{"compound": "ZnCaPF", "space_group": "P4/nmm, tetragonal", "system": "T = 300 K", "method": "r2SCAN", "median MFP of heat-carrying phonons [nm]": 19, "median group velocity of heat-carrying phonons [km s⁻¹]": 2.6, "median heat-carrier lifetime [ps]": 7.5}
{"compound": "orthorhombic perovskite strontium zirconium oxide", "space_group": "Pnma, orthorhombic", "system": "T = 600 K", "method": "r2SCAN", "median MFP of heat-carrying phonons [nm]": 8.5, "median group velocity of heat-carrying phonons [km s⁻¹]": 3.2, "median heat-carrier lifetime [ps]": 2.6}
{"compound": "CuPdO2", "space_group": "Pmna", "system": "at 600 K", "method": "r2SCAN", "median MFP of heat-carrying phonons [nm]": 69, "median group velocity of heat-carrying phonons [km s⁻¹]": 3.1, "median heat-carrier lifetime [ps]": 21}
{"compound": "Zr2HfSe6", "space_group": "P-3m1, trigonal", "system": "T = 600 K", "method": "r2SCAN+rVV10", "median MFP of heat-carrying phonons [nm]": 26, "median group velocity of heat-carrying phonons [km s⁻¹]": 2.4, "median heat-carrier lifetime [ps]": 7.8}
{"compound": "GeAsP", "space_group": "P21", "system": "at 600 K", "method": "r2SCAN+rVV10", "median MFP of heat-carrying phonons [nm]": 93, "median group velocity of heat-carrying phonons [km s⁻¹]": 2.6, "median heat-carrier lifetime [ps]": 30}
{"compound": "Cr8FeZn3S16", "space_group": "R3m, rhombohedral", "system": "T = 600 K", "method": "r2SCAN", "median MFP of heat-carrying phonons [nm]": 66, "median group velocity of heat-carrying phonons [km s⁻¹]": 3.2, "median heat-carrier lifetime [ps]": 14}
{"compound": "Ti2Zn2SrO7", "space_group": "Imm2, orthorhombic", "system": "T = 300 K", "method": "r2SCAN", "median MFP of heat-carrying phonons [nm]": 31, "median group velocity of heat-carrying phonons [km s⁻¹]": 3.5, "median heat-carrier lifetime [ps]": 8.2}
{"compound": "Zn4Y8Ba5O21", "space_group": "I4/m, tetragonal", "system": "T = 600 K", "method": "r2SCAN", "median MFP of heat-carrying phonons [nm]": 20, "median group velocity of heat-carrying phonons [km s⁻¹]": 2.8, "median heat-carrier lifetime [ps]": 5.0}
{"compound": "Cu2BaO2", "space_group": "I41/amd, tetragonal", "system": "T = 300 K", "method": "r2SCAN", "median MFP of heat-carrying phonons [nm]": 11, "median group velocity of heat-carrying phonons [km s⁻¹]": 1.7, "median heat-carrier lifetime [ps]": 6.0}
{"compound": "hauerite (manganese disulfide)", "system": "T = 300 K", "method": "r2SCAN", "median MFP of heat-carrying phonons [nm]": 31, "median group velocity of heat-carrying phonons [km s⁻¹]": 2.9, "median heat-carrier lifetime [ps]": 8.3}
{"compound": "CaSi2B2O8", "space_group": "Pnma, orthorhombic", "system": "T = 600 K", "method": "r2SCAN", "median MFP of heat-carrying phonons [nm]": 16, "median group velocity of heat-carrying phonons [km s⁻¹]": 4.2, "median heat-carrier lifetime [ps]": 3.8}
{"compound": "SrTeO4 (strontium tellurate)", "space_group": "Pbcn, orthorhombic", "system": "T = 300 K", "method": "r2SCAN", "median MFP of heat-carrying phonons [nm]": 20, "median group velocity of heat-carrying phonons [km s⁻¹]": 2.1, "median heat-carrier lifetime [ps]": 9.9}
{"compound": "Cu2Mg2Sr3As4", "space_group": "P-3m1, trigonal", "system": "T = 600 K", "method": "r2SCAN", "median MFP of heat-carrying phonons [nm]": 10, "median group velocity of heat-carrying phonons [km s⁻¹]": 2.5, "median heat-carrier lifetime [ps]": 3.9}
{"compound": "ZnHgTe2", "space_group": "R3m, rhombohedral", "system": "T = 300 K", "method": "r2SCAN+rVV10", "median MFP of heat-carrying phonons [nm]": 13, "median group velocity of heat-carrying phonons [km s⁻¹]": 1.5, "median heat-carrier lifetime [ps]": 6.7}
{"compound": "GeO (germanium(II) oxide)", "space_group": "P212121, orthorhombic", "system": "T = 600 K", "method": "r2SCAN", "median MFP of heat-carrying phonons [nm]": 7.7, "median group velocity of heat-carrying phonons [km s⁻¹]": 1.9, "median heat-carrier lifetime [ps]": 4.1}
{"compound": "MnGa4", "space_group": "Im-3m", "system": "at 600 K", "method": "r2SCAN", "median MFP of heat-carrying phonons [nm]": 10, "median group velocity of heat-carrying phonons [km s⁻¹]": 2.5, "median heat-carrier lifetime [ps]": 4.9}
{"compound": "MnAl2O4 (manganese aluminum oxide)", "space_group": "Imma, orthorhombic", "system": "T = 300 K", "method": "r2SCAN+U", "median MFP of heat-carrying phonons [nm]": 76, "median group velocity of heat-carrying phonons [km s⁻¹]": 4.6, "median heat-carrier lifetime [ps]": 14}
{"compound": "Mn2Na4O5", "space_group": "Fddd, orthorhombic", "system": "T = 600 K", "method": "r2SCAN+U", "median MFP of heat-carrying phonons [nm]": 12, "median group velocity of heat-carrying phonons [km s⁻¹]": 3.8, "median heat-carrier lifetime [ps]": 2.7}
{"compound": "thiospinel Rh2CoS4", "system": "T = 600 K", "method": "r2SCAN", "median MFP of heat-carrying phonons [nm]": 72, "median group velocity of heat-carrying phonons [km s⁻¹]": 3.1, "median heat-carrier lifetime [ps]": 22}
{"compound": "Cd2GeSiP4", "space_group": "I-4", "system": "at 300 K", "method": "r2SCAN", "median MFP of heat-carrying phonons [nm]": 480, "median group velocity of heat-carrying phonons [km s⁻¹]": 2.7, "median heat-carrier lifetime [ps]": 140}
{"compound": "AlZnGd3S7", "space_group": "P63, hexagonal", "system": "T = 600 K", "method": "r2SCAN", "median MFP of heat-carrying phonons [nm]": 12, "median group velocity of heat-carrying phonons [km s⁻¹]": 2.0, "median heat-carrier lifetime [ps]": 5.1}
{"compound": "Ni2Te3O8", "space_group": "C2/c", "system": "at 300 K", "method": "r2SCAN+U", "median MFP of heat-carrying phonons [nm]": 37, "median group velocity of heat-carrying phonons [km s⁻¹]": 2.3, "median heat-carrier lifetime [ps]": 15}
{"compound": "Ca4N2S", "space_group": "Cmcm, orthorhombic", "system": "T = 600 K", "method": "r2SCAN", "median MFP of heat-carrying phonons [nm]": 6.0, "median group velocity of heat-carrying phonons [km s⁻¹]": 3.4, "median heat-carrier lifetime [ps]": 1.8}
{"compound": "Ga2S3 (gallium sesquisulfide)", "space_group": "Imm2, orthorhombic", "system": "T = 600 K", "method": "r2SCAN", "median MFP of heat-carrying phonons [nm]": 38, "median group velocity of heat-carrying phonons [km s⁻¹]": 2.5, "median heat-carrier lifetime [ps]": 14}
{"compound": "Pd3SrO6", "space_group": "Cmmm, orthorhombic", "system": "T = 600 K", "method": "r2SCAN", "median MFP of heat-carrying phonons [nm]": 54, "median group velocity of heat-carrying phonons [km s⁻¹]": 3.0, "median heat-carrier lifetime [ps]": 15}
{"compound": "Au4V", "space_group": "I4/m, tetragonal", "system": "T = 300 K", "method": "r2SCAN", "median MFP of heat-carrying phonons [nm]": 11, "median group velocity of heat-carrying phonons [km s⁻¹]": 1.5, "median heat-carrier lifetime [ps]": 6.6}
{"compound": "3R-tungsten diselenide", "space_group": "R3m, rhombohedral", "system": "T = 300 K", "method": "r2SCAN+rVV10", "median MFP of heat-carrying phonons [nm]": 130, "median group velocity of heat-carrying phonons [km s⁻¹]": 2.6, "median heat-carrier lifetime [ps]": 45}
{"compound": "spinel-type Al2HgSe4", "system": "T = 300 K", "method": "r2SCAN", "median MFP of heat-carrying phonons [nm]": 31, "median group velocity of heat-carrying phonons [km s⁻¹]": 2.1, "median heat-carrier lifetime [ps]": 16}
{"compound": "VCrLi2O4", "space_group": "C2/m, monoclinic", "system": "T = 300 K", "method": "r2SCAN+U", "median MFP of heat-carrying phonons [nm]": 17, "median group velocity of heat-carrying phonons [km s⁻¹]": 4.6, "median heat-carrier lifetime [ps]": 3.6}
{"compound": "Be2BaSi2O7", "space_group": "Pmn21, orthorhombic", "system": "T = 600 K", "method": "r2SCAN", "median MFP of heat-carrying phonons [nm]": 3.9, "median group velocity of heat-carrying phonons [km s⁻¹]": 2.7, "median heat-carrier lifetime [ps]": 2.1}
{"compound": "angelellite (Fe4O11As2)", "space_group": "P-1, triclinic", "system": "T = 300 K", "method": "r2SCAN+U", "median MFP of heat-carrying phonons [nm]": 49, "median group velocity of heat-carrying phonons [km s⁻¹]": 3.5, "median heat-carrier lifetime [ps]": 12}
{"compound": "phe-beryllium phosphorus nitride", "system": "T = 600 K", "method": "r2SCAN", "median MFP of heat-carrying phonons [nm]": 130, "median group velocity of heat-carrying phonons [km s⁻¹]": 6.2, "median heat-carrier lifetime [ps]": 15}